SevenNet-l3i5 (machine-learned potential) gives triclinic MgCu2SiSSe3 (P1) (P1 chemical order, 50% hetero-pairs) a G_Hill of 22.21 GPa, an isotropic Young's modulus in the Voigt–Reuss–Hill (VRH) scheme of 59.63 GPa, a maximum phonon frequency at Γ (simulation cell) of 460.8 1/cm, a ΔE relative to the Cm ordered structure (67% unlike pairs) of 10.90 meV/atom, a VRH Poisson's ratio of 0.343 and an isotropic aggregate V_P of 4.642 km s⁻¹.
SevenNet-l3i5 (machine-learned potential) predicts that monoclinic FePd4Ni4 (C2/m) has a G_Hill of 63.65 GPa, an isotropic Young's modulus in the Voigt–Reuss–Hill (VRH) scheme of 171.8 GPa, a VRH Poisson's ratio of 0.349, an isotropic aggregate V_P of 5.207 km s⁻¹, a polycrystalline shear wave velocity of 2.505 km s⁻¹ and a Debye temperature derived from elastic moduli of 356.3 K.